DFT results

| Compound | System | Theory | Remark | Transition level above valence band of amorphous InGaZnO4 (+2/-1) [eV] |
|---|---|---|---|---|
| oxygen-vacancy–nitrogen complex near the interface of an amorphous SiO2 film on amorphous InGaZnO4 | depth in a-InGaZnO4 = 6.3 Å, relative to interface 2 | TASK | one site in one model; includes a wider rearrangement of the stack; the same calculation in HSE06 missed its lab check | 1.34 |